First-principles data

r²SCAN+rVV10 predicts that melt-quenched amorphous Ge0.3As0.39Se0.31 (remark: a learned potential made the glass) has a mass density (ρ) of 4.68 g/cm³.
r²SCAN+rVV10 gives melt-quenched amorphous Al0.62Lu0.38O1.5 (remark: a learned potential made the glass) a specific heat capacity in the harmonic approximation at 100 K of 0.155 J/(g K), a specific heat capacity in the harmonic approximation at 150 K of 0.239 J/(g K), a specific heat capacity in the harmonic approximation at 200 K of 0.310 J/(g K), a specific heat capacity in the harmonic approximation at 250 K of 0.366 J/(g K), a specific heat capacity in the harmonic approximation at 300 K of 0.409 J/(g K) and a specific heat capacity in the harmonic approximation at 400 K of 0.468 J/(g K).
r²SCAN+rVV10 gives melt-quenched amorphous SiZrOxNy (Si:Zr = 84:16, O:N = 21:79) (remark: a learned potential made the glass) a specific heat capacity in the harmonic approximation at 500 K of 0.812 J/(g K) and a specific heat capacity in the harmonic approximation at 600 K of 0.867 J/(g K).
r²SCAN with HSE06's shift predicts that amorphous Ge26Te66S8 (remark: a learned potential made the glass) has a refractive index (1550 nm) of 4.006.
r²SCAN+rVV10 gives melt-quenched amorphous SiBaAlBOxNy (Si:Ba:Al:B = 84:6:5:5, O:N = 59:41) (remark: a learned potential made the glass) a mean Born effective charge (BEC) on aluminum atoms of 2.74 e, a mean Born effective charge (BEC) on boron atoms of 2.02 e, a mean Born effective charge (BEC) on barium atoms of 2.68 e, a mean Born effective charge (BEC) on nitrogen atoms of -2.15 e, a mean Born effective charge (BEC) on oxygen atoms of -1.82 e and a mean Born effective charge (BEC) on silicon atoms of 3.17 e.
r²SCAN predicts that a-Zr0.47Cu0.31Al0.13Ni0.09 (remark: a learned potential made the glass; this method failed its lab check) has a thermal conductivity (electron + phonon) at 600 K of 9.05 W/m-K.
r²SCAN+rVV10 predicts that amorphous Hf60La40 oxynitride with 46% N (remark: a learned potential made the glass; this method failed its lab check; its conductivities tend to be low) has an Allen–Feldman thermal conductivity κAF at 300 K of 0.722 W/m-K and an α(300 K) of 0.337 mm²/s.
r²SCAN predicts that a-Co0.81Ta0.19 (remark: a learned potential made the glass) has a specific heat capacity in the harmonic approximation at 500 K of 0.296 J/(g K) and a specific heat capacity in the harmonic approximation at 600 K of 0.298 J/(g K).